PBEsol gives Li2Au3F6 (C2/m) (remark: doubtful: it relaxed to a cell whose proportions differ from the given one's by over 8%) a mean density of states in a window of roughly ±0.4 eV centred on EF of 0.403 states/eV per atom.

r2SCAN gives ordered Zr₀.₂₅Ti₀.₇₅GeSi (C2, no. 5) (-0.5% uniaxial strain along [001]) a mean density of states in a window of roughly ±0.4 eV centred on EF of 0.337 states/eV per atom, an E(ε) − E(0) of 0.406 meV/atom and a uniaxial stress (tension positive) of -1.579 GPa.

SCAN gives rhombohedral Bi (R-3m) (remark: doubtful) a mean density of states in a window of roughly ±0.4 eV centred on EF of 0.135 states/eV per atom.

TPSS predicts that HfZr₂TaSe₈ (C2/m, no. 12) (+1.2% shear strain between [001] and [010]) (remark: doubtful) has a mean density of states in a window of roughly ±0.4 eV centred on EF of 0.270 states/eV per atom.